Task: estimate the r2SCANh result for triclinic H₄O₅S in P1.
Answer: enthalpy of formation -1.18 eV atom⁻¹

Q: What does hybrid DFT (HSE06) give for SrAl2C2 in P-3m1?
A: The enthalpy of formation is -0.15 eV atom⁻¹.

Task: estimate the DFT (PBE) result for NaCuFeF6 in C2/c.
Answer: enthalpy of formation -2.06 eV atom⁻¹

Q: What does DFT (r2SCAN) give for tetragonal AlF₃ in P4₂/mnm?
A: The enthalpy of formation is -3.82 eV atom⁻¹.
In the lab, AlF3 (hexagonal, R-3c) shows a formation enthalpy of -1510.4 kJ/mol (298 K).

Task: estimate the r2SCAN+rVV10 result for trigonal KPb₃B₃O₁₄S₂ in P3.
Answer: enthalpy of formation -1.90 eV atom⁻¹

Q: What does DFT (r2SCAN) give for cubic SnLu₃C in Pm3̄m?
A: The enthalpy of formation is -0.77 eV atom⁻¹.

Q: What does DFT (PBE) give for rhombohedral U₂BN in R3̄m?
A: The enthalpy of formation is -0.74 eV atom⁻¹.

Task: estimate the DFT (r2SCAN) result for orthorhombic Ti₃ZrSi₈ in Pmm2.
Answer: enthalpy of formation -0.57 eV atom⁻¹

Task: estimate the DFT (r2SCAN) result for cubic Cr₄CdCaTe₈ in F4̄3m.
Answer: enthalpy of formation -0.61 eV atom⁻¹

Q: What does hybrid DFT (HSE06) give for CsNaCoI4 in I-4?
A: The enthalpy of formation is -1.17 eV atom⁻¹.

Q: What does DFT (PBE) give for tetragonal Zn₅Au₈Pd₂Zr₅ in I4/mmm?
A: The enthalpy of formation is -0.52 eV atom⁻¹.

Task: estimate the DFT (PBE) result for tetragonal Ir₄NaB₄ in P4₂/n.
Answer: enthalpy of formation -0.30 eV atom⁻¹

Task: estimate the DFT (r2SCAN) result for La2SnOS4 in Pbam.
Answer: enthalpy of formation -2.01 eV atom⁻¹

Task: estimate the DFT (r2SCAN) result for trigonal BiKF₆ in P3̄1c.
Answer: enthalpy of formation -2.37 eV atom⁻¹

Q: What does DFT (r2SCAN) give for tetragonal IrCrSr₂O₆ in I4/m?
A: The enthalpy of formation is -2.27 eV atom⁻¹.

Q: What does DFT (r2SCAN) give for ZrSe in P63/mmc (no spin)?
A: The enthalpy of formation is -1.30 eV atom⁻¹.